Simulation summary

DFT-r2SCAN run on (10-11)-oriented hcp Cd surface, outermost layer Cd, subsurface Cd finished: work function Φ = 4.2 eV; vs lab value: Cd (P63/mmc): work function 4.1 eV (value at 0 K)